Calculated properties

TiMnGaC in P-6m2, no. 187
functional: MACE-MPA-0 (machine-learned potential)
lowest optical phonon at the zone centre (negative if imaginary): 82.03 cm⁻¹

Sr6Al2O in Fm-3m, no. 225
functional: HSE
lowest optical phonon at the zone centre (negative if imaginary): -39.47 cm⁻¹

Ga2SbB2As5 in Imm2, no. 44
functional: MACE-MPA-0 (machine-learned potential)
lowest optical phonon at the zone centre (negative if imaginary): 36.01 cm⁻¹

BaAl2ZrO6 in P4/mmm
functional: MACE-MPA-0 (machine-learned potential)
lowest optical phonon at the zone centre (negative if imaginary): -215.3 cm⁻¹

C4H12Cl2CoN20 in P4nc, no. 104
functional: GGA-PBEsol
lowest optical phonon at the zone centre (negative if imaginary): 54.37 cm⁻¹

Mg2Pd2Ga in Immm, no. 71
functional: PET-OMat-S (machine-learned potential)
lowest optical phonon at the zone centre (negative if imaginary): 50.67 cm⁻¹

Hg3Ag in Pmm2, no. 25
functional: GGA-PBEsol
lowest optical phonon at the zone centre (negative if imaginary): 25.13 cm⁻¹

Mg3VNi4 in R-3m, no. 166
functional: SevenNet-0 (machine-learned potential)
lowest optical phonon at the zone centre (negative if imaginary): 83.76 cm⁻¹

Sn4Pb in P-3m1, no. 164
functional: WC
lowest optical phonon at the zone centre (negative if imaginary): 10.82 cm⁻¹

Ag9Al5Zn in R3, no. 146
functional: PET-OMAD-S (machine-learned potential)
lowest optical phonon at the zone centre (negative if imaginary): -33.80 cm⁻¹

C22H19NOSe in P1, no. 1, at 3 GPa
functional: HSE06+D3(BJ)
lowest optical phonon at the zone centre (negative if imaginary): 43.15 cm⁻¹

PbZn2O3 in Immm, no. 71
functional: GGA-PBEsol
lowest optical phonon at the zone centre (negative if imaginary): -147.3 cm⁻¹
mean electronic relative permittivity: 7.092
long-wavelength refractive index (mean over directions): 2.663